Simulation summary

According to SG4, A15 Nb3Ge (-0.5% biaxial strain in the (111) plane) (remark: doubtful: the cells may differ in a second way, such as a distortion that only some of them made, so their differences needn't come from the stated change) has a density of states within about 0.2 eV of the Fermi energy of 1.360 states/eV per atom.

At the vdW-DF-cx level, SrAuO2 in Cmmm shows a density of states within about 0.2 eV of the Fermi energy of 0.102 states/eV per atom.

According to r²SCAN, Ir2FeNb in P4/mmm, tetragonal has a density of states within about 0.2 eV of the Fermi energy of 0.679 states/eV per atom, an average Fermi velocity of 3.925 10⁵ m/s, a spin polarization near E_F of -31.72 % and a highest spin moment of any atom of 2.812 μB.

At the DFT-LDA level, PtPdSi2 in Pmc21 shows a density of states within about 0.2 eV of the Fermi energy of 0.250 states/eV per atom.

According to GGA-PBEsol, Ba2NiI in P21/m (on the lattice of Sr2NiI) has a density of states within about 0.2 eV of the Fermi energy of 0.777 states/eV per atom.

At the GAM level, Ga2NiHf in Cmcm, orthorhombic shows a density of states within about 0.2 eV of the Fermi energy of 0.452 states/eV per atom.

At the GGA-PBEsol level, CmSi2 in I4_1/amd, tetragonal shows a density of states within about 0.2 eV of the Fermi energy of 0.667 states/eV per atom, a spin polarization near E_F of -40.19 % and a highest spin moment of any atom of 6.372 μB.

According to PBEsol+SOC, ZnMnSi in P4/nmm (remark: not the ground state) has a density of states within about 0.2 eV of the Fermi energy of 0.499 states/eV per atom, a highest spin moment of any atom of 1.871 μB and a maximum magnitude of the site-projected orbital moment of 0.018 μB.

According to GGA-PBEsol, Pd4Si in P4/nmm has a density of states within about 0.2 eV of the Fermi energy of 0.391 states/eV per atom.

At the GGA-PBEsol level, Al5NAs2Sb2 in Cm, monoclinic (at 1 GPa) shows a density of states within about 0.2 eV of the Fermi energy of 0.097 states/eV per atom.

According to vdW-DF-C09, Co6N in P-31m, trigonal (spins alternating (0001) planes) has a density of states within about 0.2 eV of the Fermi energy of 2.244 states/eV per atom and a highest spin moment of any atom of 0.543 μB.

At the GGA-PBEsol level, Sn2GeSi in R-3m (+2.4% biaxial strain in the (11-20) plane) shows a density of states within about 0.2 eV of the Fermi energy of 0.162 states/eV per atom and a direction-averaged in-plane stress σ_ip (positive for tension) of 2.465 GPa.

According to BEEF-vdW, NiFe2 in Immm, orthorhombic (+2% biaxial strain in the (010) plane) has a density of states within about 0.2 eV of the Fermi energy of 0.816 states/eV per atom, an average Fermi velocity of 3.129 10⁵ m/s, a spin polarization near E_F of -64.69 % and a highest spin moment of any atom of 2.597 μB.

At the SCAN level, Ni6FeGe in P4/mmm, tetragonal (-0.8% uniaxial strain along [001]) shows a density of states within about 0.2 eV of the Fermi energy of 0.558 states/eV per atom, a spin polarization near E_F of -51.90 % and a highest spin moment of any atom of 3.204 μB.

At the revTPSS level, CoNb3Zr in R3m, rhombohedral shows a density of states within about 0.2 eV of the Fermi energy of 0.994 states/eV per atom.

At the r²SCAN level, Ni2Fe2Cr3 in Imm2, orthorhombic (at 15 GPa) (remark: doubtful) shows a density of states within about 0.2 eV of the Fermi energy of 0.982 states/eV per atom, a spin polarization near E_F of -12.01 % and a highest spin moment of any atom of 2.437 μB.

At the optB88-vdW level, SnNbZrS6 in Cm, monoclinic shows a density of states within about 0.2 eV of the Fermi energy of 0.323 states/eV per atom.

According to r²SCAN, Pt2NiGe2 in P4/mbm, tetragonal (at 5 GPa) has a density of states within about 0.2 eV of the Fermi energy of 0.206 states/eV per atom.

At the mBEEF level, AgFr2F6 in Fm-3m, cubic (remark: doubtful: the average over energy may be far from the value at the Fermi level itself, and can even change the other way) shows a density of states within about 0.2 eV of the Fermi energy of 1.135 states/eV per atom.

According to DFT-LDA, CdTi4C2As in P-6m2, hexagonal (on the lattice of Hf4CdC2As) has a density of states within about 0.2 eV of the Fermi energy of 0.851 states/eV per atom.

At the r²SCAN level, Zn2Co2Ce3 in C2/m, monoclinic (at 9 GPa) shows a density of states within about 0.2 eV of the Fermi energy of 1.280 states/eV per atom.

At the HSE level, NiSi in Pmmn, orthorhombic (+2.25% shear strain between [001] and [010]) shows a density of states within about 0.2 eV of the Fermi energy of 0.187 states/eV per atom and an average Fermi velocity of 8.374 10⁵ m/s.

At the DFT-LDA level, VHfS3Te in P3m1, trigonal (+3% biaxial strain in the (0001) plane) shows a density of states within about 0.2 eV of the Fermi energy of 0.510 states/eV per atom, a spin polarization near E_F of 81.41 % and a highest spin moment of any atom of 1.204 μB.

According to GGA-PBEsol, CrTi4N4 in I4/m, tetragonal (+1.2% biaxial strain in the (001) plane) has a density of states within about 0.2 eV of the Fermi energy of 0.372 states/eV per atom, a spin polarization near E_F of -25.66 %, a highest spin moment of any atom of 0.581 μB, an E(ε) − E(0) of 5.271 meV/atom and a direction-averaged in-plane stress σ_ip (positive for tension) of 6.805 GPa.

At the mBEEF level, AuFe2WN in P4/mmm, tetragonal (remark: not the ground state) shows a density of states within about 0.2 eV of the Fermi energy of 0.596 states/eV per atom, a spin polarization near E_F of -53.28 % and a highest spin moment of any atom of 2.688 μB.

According to GGA-PBEsol, Y2Mn2Ga2Ge in C2/m has a density of states within about 0.2 eV of the Fermi energy of 0.682 states/eV per atom.

At the GGA-PBEsol level, Ti2Rh4Ni2B in I4/mmm (+2% uniaxial strain along [110], other dimensions held) shows a density of states within about 0.2 eV of the Fermi energy of 0.662 states/eV per atom, an E(ε) − E(0) of 5.590 meV/atom and a uniaxial stress σ (positive in tension) of 6.968 GPa.

At the HISS level, alpha-YC2 (+5.4% shear strain between [100] and [001]) shows a density of states within about 0.2 eV of the Fermi energy of 0.213 states/eV per atom, an average Fermi velocity of 10.73 10⁵ m/s, an E(ε) − E(0) of 2.928 meV/atom and a τ of 1.240 GPa.

At the DFT-LDA level, SnCd4Ca5 in P4/mmm, tetragonal shows a density of states within about 0.2 eV of the Fermi energy of 0.648 states/eV per atom.

At the HSE level, PbPt5Ge in P4/mmm, tetragonal shows a density of states within about 0.2 eV of the Fermi energy of 0.106 states/eV per atom, a G_VRH of 67.12 GPa, an aggregate Young's modulus Y (VRH) of 181.0 GPa, a C11 of 275.7 GPa, a C12 of 189.0 GPa and a C13 of 147.8 GPa.

At the GGA-PBEsol level, PtPd4Ag3Au in Imm2 (+3.38% shear strain between [001] and [100]) shows a density of states within about 0.2 eV of the Fermi energy of 0.565 states/eV per atom, an E(ε) − E(0) of 4.633 meV/atom and a τ of 2.858 GPa.

At the OFR2 level, Ni3C in P6322 shows a density of states within about 0.2 eV of the Fermi energy of 0.648 states/eV per atom.